## parallel bilayer of boron phosphide on MoS2 midway between AbA Bc and AbA Ca stacking, stacking notation starts at the bottom, capitals mark anions, common in-plane lattice imposed on the layers
RPA@PBEsol on r²SCAN+rVV10 geometries results
remark: not checked against measurements; sensitive to the layer spacing, which this method didn't relax
energy relative to AbA Bc stacking: 22.84 meV per unit cell